Computed values

| formula | system | functional | remark | result |
|---|---|---|---|---|
| Si-Br cleavage reaction between the OH⁻ anion and halogen-etched silicon in aqueous media (cluster model: Si(SiH3)3-Br) | 3 further explicit waters, etchant at 1 mol/L, direct path with no adduct | ωB97M-V/SMD//B3LYP-D4 | this method missed its lab check; rough, as its top isn't a saddle | Gibbs energy barrier at 25 °C (largest rise from the reactants or any minimum reached first) 38.5 kJ/mol; log10 of the Eyring rate per bond in s⁻¹ (25 °C, 1 mol/L of etchant) 6.0 |
| *SiH2OH → *SiHOH + *H over Mo(111) | - | rev-vdW-DF2 | - | Si-H distance in the transition state (breaking bond) 1.81 Å; magnitude of the transition state's imaginary frequency (rigid slab) 524 cm-1; net Bader charge on the adsorbate in the transition state -0.80 e; zero-point correction to the forward barrier -0.05 eV |
| Ru (0001), bare | reaction [C5HF6O2]* + Hf(NMe2)4 → NMe2* + [C5HF6O2]Hf(NMe2)3* (Hf(NMe2)4 = tetrakis(dimethylamido)hafnium) at a full inhibitor layer of hexafluoroacetylacetone (enol) (bound by Hhfac → C5HO2F6* + ½ H2; 2.5 per nm²), 1.57 nm² cell, gas at 10 Pa | transition-state theory on r2SCAN+rVV10 | not checked against measurements; from a constrained structure, not a true saddle; the final products' energy is unknown; with estimated vibrations | log10 of the net rate per site in s⁻¹, ignoring competing reactions (150 °C) -31.4; log10 of the net rate per site in s⁻¹, ignoring competing reactions (250 °C) -26.7; log10 of the net rate per site in s⁻¹, ignoring competing reactions (350 °C) -23.4 |
| Ba-doped tetragonal (P42/nmc) HfO2 with Ba on 9.38% of cation sites and compensating vacancies on 4.69% of O sites | stress-free, one quasi-random Hf29Ba3O61 cell | HSE | not checked against measurements; the tetragonal cell is distorted, and is tetragonal only on average | shortest edge of the pseudocubic cell 5.151 Å; middle edge of the pseudocubic cell 5.166 Å; longest edge of the pseudocubic cell 5.197 Å |
| gaseous Mo(C4H6)(CO)4 | name: (butadiene)tetracarbonylmolybdenum | B2GP-PLYP-D3(BJ)//ωB97X-D3(BJ) | not checked against measurements | vertical ionization energy 7.81 eV; adiabatic ionization energy 7.61 eV; vertical electron affinity 0.43 eV; adiabatic electron affinity (the anion is rearranged) 0.96 eV; anion vertical detachment energy (the anion is rearranged) 1.86 eV |
| amorphous phase of InGaZnO4 (3 K/ps quench) | O atom (bonded to 1 In, 1 Ga and 1 Zn; 3.65 Å from the defect) at an O vacancy (charge 0; the missing O was bonded to 1 In, 1 Ga and 1 Zn; nearest metals Ga at 1.5 Å, Zn at 1.8 Å, In at 1.8 Å, In at 3.4 Å and Zn at 3.4 Å) | r²SCAN | not checked against measurements; a learned potential made the glass; with the core hole its sign may differ | initial-state O 1s binding-energy shift (relative to its element's mean in the defect-free film) -0.51 eV; initial-state O 1s binding-energy shift (relative to the same atom without the defect) 0.03 eV |
| amorphous indium gallium zinc oxide with an atomic ratio of In:Ga:Zn = 2:1:1 | O atom (bonded to 1 In and 3 Zn at 1.93 to 2.24 Å), defect-free, quenched sample 6 | r2SCAN with semicore states | such values missed their lab check; a learned potential made the glass | quadrupole coupling C_Q of ¹⁷O 4.34 MHz |
| amorphous In-Ga-Zn oxide (In:Ga:Zn = 5:1:6) | Zn atom (bonded to 5 O; 3.85 Å from the defect) at interstitial H (charge -1; as H on metal; nearest metals Zn at 1.6 Å, Zn at 1.7 Å, In at 2.7 Å, In at 3.4 Å and Ga at 3.6 Å) | HSE06 on r2SCAN geometries | such values missed their lab check; a learned potential made the glass; usually not the lowest form at this charge; includes a lasting rearrangement of the glass | quadrupole coupling C_Q of ⁶⁷Zn 32.4 MHz |